{"compound": "antiparallel bilayer of H-WTe2 on HfS2 in AbC CbC stacking", "system": "atomic planes listed from the bottom, A/B/C for anions, layers strained to share one in-plane unit cell", "method": "r²SCAN+rVV10", "remark": "not checked against measurements; rough, as the gap is nearly or fully closed", "energy relative to AbC AcA stacking [meV per unit cell]": 79.66, "interlayer gap Δz between the interfacial atomic planes [Å]": 3.864, "change in electrostatic potential from the bottom vacuum to the top vacuum [mV]": 283.0}